Simulation summary

We ran CCSD(T)//ωB97X-D3(BJ) on gaseous TaF2(NH2) (name: amidodifluorotantalum) (remark: not checked against measurements) and found that its VIE is 7.24 eV, its adiabatic ionization energy (AIE) is 7.19 eV, its EA_adiab is 0.65 eV and its VDE (anion) is 0.98 eV.
When gaseous ZrI (name: zirconium monoiodide) is calculated with CCSD(T)//ωB97X-D3(BJ) (remark: a ground state's spin is unsure), the VIE is 6.41 eV.
We ran ωB97M-V//ωB97X-D3(BJ) on gaseous Si(OMe)3(OEt) (name: ethoxytrimethoxysilane) (remark: not checked against measurements) and found that its VIE is 10.29 eV and its adiabatic ionization energy (AIE) is 9.46 eV.
We ran ωB97M-V//ωB97X-D3(BJ) on gaseous BH2(AsH3) (name: (arsine)dihydridoboron) (remark: not checked against measurements; the neutral has a lower form) and found that its VIE is 6.63 eV, its adiabatic ionization energy (AIE) is 6.45 eV and its AEA with rearrangement upon electron attachment is 3.56 eV.